Au/Ti(0001) (single adatom) was studied in GGA-PBEsol (remark: the same calculation in r2SCAN+rVV10 missed its lab check on barriers; the program warned about an electronic state), where its adatom migration barrier for hopping in the most favourable direction equals 0.108 eV.
Within RPBE, an isolated Cu adatom on a pseudomorphic Rh monolayer on Ru(0001) (remark: not checked against measurements; the added element's arrangement is assumed) is found to have an adatom migration barrier for hopping in the most favourable direction of 0.086 eV.
an individual Ru adatom on Ta(110) at +1.5% (tensile) in-plane biaxial strain was studied in r²SCAN+rVV10 (remark: not checked against measurements), where its adatom migration barrier for hopping in the most favourable direction equals 0.700 eV.
Within r²SCAN+rVV10, a single Co adatom on the Co_0.75Ni_0.25 surface alloy on Co(0001) (alloyed in the top layer only) (remark: not checked against measurements; the added element's arrangement is assumed) is found to have an adatom migration barrier for hopping in the most favourable direction of 0.152 eV.
Within r²SCAN+rVV10, a single Ru adatom on Os(0001) (remark: this method missed its lab check on barriers; functionals disagree on its spin) is found to have an adatom migration barrier for hopping in the most favourable direction of 0.482 eV.
Within RPBE, a single Mo adatom on two layers of pseudomorphic Co on Cu(111) (remark: not checked against measurements; the added element's arrangement is assumed) is found to have an adatom migration barrier for hopping in the most favourable direction of 0.363 eV.
one Ni adatom on TiN(111) fully covered with NH at the bulk-continuation N sites was studied in rev-vdW-DF2 (remark: the same calculation in r2SCAN+rVV10 missed its lab check on barriers; an idealized termination), where its adatom migration barrier for hopping in the most favourable direction equals 1.209 eV.
a single C adatom on a WSe2 monolayer was studied in rev-vdW-DF2 (remark: the same calculation in r2SCAN+rVV10 missed its lab check on barriers; the adatom is metastable, as it's lower once it enters or rearranges the surface; it may sink or react before it hops), where its adatom migration barrier for hopping in the most favourable direction equals 2.603 eV.
Within r²SCAN+rVV10, a single Al adatom on the Al_0.75Zn_0.25 surface alloy on Al(111) (alloyed in the top layer only) (remark: not checked against measurements; the added element's arrangement is assumed) is found to have an adatom migration barrier for hopping in the most favourable direction of 0.131 eV.
Within RPBE, a single Cu adatom on the W_0.75Co_0.25 top layer of W(110) (remark: not checked against measurements; the added element's arrangement is assumed) is found to have an adatom migration barrier for hopping in the most favourable direction of 0.365 eV.
a single Co adatom on the Mo_0.75Ni_0.25 top layer of Mo(110) was studied in RPBE (remark: not checked against measurements; the added element's arrangement is assumed), where its adatom migration barrier for hopping in the most favourable direction equals 0.547 eV and its adatom–substrate atom exchange barrier equals 0.873 eV.
Within r²SCAN+rVV10 in VASP, a single W adatom on a WS2 monolayer (remark: this method missed its lab check on barriers; the adatom is metastable, as it's lower once it enters or rearranges the surface) is found to have an adatom migration barrier for hopping in the most favourable direction of 0.355 eV.
a single Ni adatom on the Ni(110) surface was studied in r²SCAN+rVV10 (remark: this method missed its lab check on barriers), where its adatom migration barrier for hopping in the most favourable direction equals 0.361 eV, its adatom migration barrier for hopping in the second most favorable direction equals 1.320 eV and its adatom–substrate atom exchange barrier equals 0.461 eV.
a single Au adatom on Si(111), with one H on each top Si atom was studied in HSE06//r²SCAN+rVV10 (remark: the same calculation in r2SCAN+rVV10 missed its lab check on barriers; it has partly or wholly broken a bond of the surface), where its adatom migration barrier for hopping in the most favourable direction equals 0.652 eV.
Within r²SCAN+rVV10, a single Au adatom on bare AlN(10-10) (remark: this method missed its lab check on barriers) is found to have an adatom migration barrier for hopping in the most favourable direction of 0.558 eV and an adatom migration barrier for hopping in the second most favorable direction of 0.748 eV.
Within RPBE, Pt/Rh(100) (single adatom) (remark: the same calculation in r2SCAN+rVV10 missed its lab check on barriers) is found to have an adatom migration barrier for hopping in the most favourable direction of 0.870 eV and an adatom–substrate atom exchange barrier of 1.060 eV.